reaction CpH* → (Cp)* + H* on Al-terminated θ-CuAl2(001)
functional: rev-vdW-DF2
r(C···H) of the scissile bond in the transition structure: 1.63 Å
absolute value of the transition-state imaginary frequency, frozen slab: 704 cm^-1
net Bader charge of the adsorbate at the transition state: -1.50 e
zero-point energy correction to the forward activation energy: -0.19 eV

reaction Ru(cymene)(chd)* → Ru(cyclo[CH2CHCHCHCHCH])(cymene)* + H* on Ru(10-11), chd: 1,3-cyclohexadiene, cymene: p-cymene
functional: rev-vdW-DF2
remark: a lower path, on which other bonds change too, may exist
r(C···H) of the scissile bond in the transition structure: 1.52 Å
absolute value of the transition-state imaginary frequency, frozen slab: 545 cm^-1
net Bader charge of the adsorbate at the transition state: -0.03 e
zero-point energy correction to the forward activation energy: -0.12 eV

the reaction CH2CC* + O* → CHCC* + OH* on Co(0001)
functional: rev-vdW-DF2
r(C···H) of the scissile bond in the transition structure: 1.47 Å
length of the forming H-O bond in the transition state: 1.24 Å
absolute value of the transition-state imaginary frequency, frozen slab: 1543 cm^-1
net Bader charge of the adsorbate at the transition state: -1.65 e
zero-point energy correction to the forward activation energy: -0.15 eV

*CH2CHCH2 → *CH2CHCH + *H over Ir(211)
functional: rev-vdW-DF2
r(C···H) of the scissile bond in the transition structure: 1.49 Å
absolute value of the transition-state imaginary frequency, frozen slab: 734 cm^-1
net Bader charge of the adsorbate at the transition state: -0.21 e
zero-point energy correction to the forward activation energy: -0.14 eV